{"compound": "α-aluminum fluoride", "system": "Cl at an interstitial site (Cl(i))", "method": "the study of a defect (r2SCAN, against HSE06's band edges)", "ΔHf of the defect at EF = E_VBM + Eg/2 in its most favorable growth limit [eV]": 5.76, "Cl_i formation energy (EF at midgap, elemental Cl reference) [eV]": 4.56}
{"compound": "BaCu2Te2", "space_group": "#62", "system": "H at an interstitial site (H(i))", "method": "the study of a defect (r2SCAN, against HSE06's band edges)", "ΔHf of the defect at EF = E_VBM + Eg/2 in its most favorable growth limit [eV]": 1.48}
{"compound": "LiGaSi2N4", "space_group": "I-4", "system": "Al on Si's site", "method": "the study of a defect (r2SCAN, against HSE06's band edges, with one trapped carrier's self-interaction removed)", "ΔHf of the defect at EF = E_VBM + Eg/2 in its most favorable growth limit [eV]": 1.08}
{"compound": "Zn5SbO7F", "space_group": "Cm", "system": "Mn on Zn's site", "method": "the study of a defect (r2SCAN, against HSE06's band edges)", "ΔHf of the defect at EF = E_VBM + Eg/2 in its most favorable growth limit [eV]": 0.20}
{"compound": "Sc2MoO6", "space_group": "#136", "system": "Ne at an interstitial site (Ne(i))", "method": "the study of a defect (r2SCAN, against HSE06's band edges)", "ΔHf of the defect at EF = E_VBM + Eg/2 in its most favorable growth limit [eV]": 2.28, "formation energy of the interstitial with the Fermi level at midgap, referenced to the pure element [eV]": 2.28}
{"compound": "ordered Ga0.125Al0.875Sb", "space_group": "#156", "system": "H at an interstitial site (H(i))", "method": "the study of a defect (r2SCAN, against HSE06's band edges)", "ΔHf of the defect at EF = E_VBM + Eg/2 in its most favorable growth limit [eV]": 1.79}
{"compound": "X2-Sc2SiO5", "space_group": "C2/c", "system": "interstitial Cu", "method": "the study of a defect (r2SCAN, against HSE06's band edges)", "ΔHf of the defect at EF = E_VBM + Eg/2 in its most favorable growth limit [eV]": 2.00, "Cu_i formation energy (EF at midgap, elemental Cu reference) [eV]": 2.00}
{"compound": "Ca2YAgHg2O6", "space_group": "P21/m", "system": "Na on Ca's site", "method": "the study of a defect (r2SCAN, against HSE06's band edges)", "ΔHf of the defect at EF = E_VBM + Eg/2 in its most favorable growth limit [eV]": -0.24}
{"compound": "Li2SrSn2Te4", "space_group": "#166", "system": "H at an interstitial site (H(i))", "method": "the study of a defect (r2SCAN, against HSE06's band edges)", "ΔHf of the defect at EF = E_VBM + Eg/2 in its most favorable growth limit [eV]": 1.46}
{"compound": "GaAl2P3", "space_group": "#36", "system": "substitutional Si impurity at the P site (SiP)", "method": "the study of a defect (r2SCAN, against HSE06's band edges)", "ΔHf of the defect at EF = E_VBM + Eg/2 in its most favorable growth limit [eV]": 0.97}
{"compound": "chopinite magnesium phosphate", "space_group": "#14", "system": "Au at an interstitial site (Au(i))", "method": "the study of a defect (r2SCAN, against HSE06's band edges)", "ΔHf of the defect at EF = E_VBM + Eg/2 in its most favorable growth limit [eV]": 3.90, "Au_i formation energy (EF at midgap, elemental Au reference) [eV]": 3.90}
{"compound": "MgBe3Te4", "space_group": "#121", "system": "H at an interstitial site (H(i))", "method": "the study of a defect (r2SCAN+rVV10, against HSE06's band edges)", "ΔHf of the defect at EF = E_VBM + Eg/2 in its most favorable growth limit [eV]": 1.59}
{"compound": "LiAg2CuSi2S6", "space_group": "#7", "system": "substitutional P impurity at the S site (PS)", "method": "the study of a defect (r2SCAN, against HSE06's band edges)", "ΔHf of the defect at EF = E_VBM + Eg/2 in its most favorable growth limit [eV]": 0.43}
{"compound": "LiSrMgGaSe4", "space_group": "I-4", "system": "As on Se's site", "method": "the study of a defect (r2SCAN, against HSE06's band edges)", "ΔHf of the defect at EF = E_VBM + Eg/2 in its most favorable growth limit [eV]": 1.39}
{"compound": "chalcopyrite silver indium selenide", "system": "H at an interstitial site (H(i))", "method": "the study of a defect (r2SCAN, against HSE06's band edges)", "ΔHf of the defect at EF = E_VBM + Eg/2 in its most favorable growth limit [eV]": 1.20}
{"compound": "AlSb (aluminum antimonide)", "space_group": "#186", "system": "H at an interstitial site (H(i))", "method": "the study of a defect (r2SCAN, against HSE06's band edges)", "ΔHf of the defect at EF = E_VBM + Eg/2 in its most favorable growth limit [eV]": 1.69}
{"compound": "Ca7Mg2Te4Se5", "space_group": "#44", "system": "substitutional Na impurity at the Ca site (NaCa)", "method": "the study of a defect (r2SCAN, against HSE06's band edges)", "ΔHf of the defect at EF = E_VBM + Eg/2 in its most favorable growth limit [eV]": -0.55}
{"compound": "Be4PoTe3", "space_group": "#121", "system": "H at an interstitial site (H(i))", "method": "the study of a defect (r2SCAN+rVV10, against HSE06's band edges)", "ΔHf of the defect at EF = E_VBM + Eg/2 in its most favorable growth limit [eV]": 1.68}
{"compound": "Ba3AgCdS3F3", "space_group": "#59", "system": "substitutional O impurity at the F site (OF)", "method": "the study of a defect (r2SCAN, against HSE06's band edges, with one trapped carrier's self-interaction removed)", "ΔHf of the defect at EF = E_VBM + Eg/2 in its most favorable growth limit [eV]": 1.03}
{"compound": "SrAcAlTiO6", "space_group": "#160", "system": "Au at an interstitial site (Au(i))", "method": "the study of a defect (r2SCAN, against HSE06's band edges)", "ΔHf of the defect at EF = E_VBM + Eg/2 in its most favorable growth limit [eV]": 6.86, "Au_i formation energy (EF at midgap, elemental Au reference) [eV]": 6.86}
{"compound": "2H-silicon carbide", "space_group": "#186", "system": "Cu at an interstitial site (Cu(i))", "method": "the study of a defect (r2SCAN, against HSE06's band edges, with one trapped carrier's self-interaction removed)", "ΔHf of the defect at EF = E_VBM + Eg/2 in its most favorable growth limit [eV]": 5.22, "Cu_i formation energy (EF at midgap, elemental Cu reference) [eV]": 5.22}
{"compound": "LiCuI2", "space_group": "#122", "system": "substitutional Te impurity at the I site (TeI)", "method": "the study of a defect (r2SCAN, against HSE06's band edges)", "ΔHf of the defect at EF = E_VBM + Eg/2 in its most favorable growth limit [eV]": 0.63}
{"compound": "Ca2SbI", "space_group": "R-3m", "system": "Na on Ca's site", "method": "the study of a defect (r2SCAN+rVV10, against HSE06's band edges)", "ΔHf of the defect at EF = E_VBM + Eg/2 in its most favorable growth limit [eV]": 0.53}
{"compound": "IrSi3As3", "space_group": "Cm", "system": "interstitial H", "method": "the study of a defect (r2SCAN, against HSE06's band edges)", "ΔHf of the defect at EF = E_VBM + Eg/2 in its most favorable growth limit [eV]": 1.61}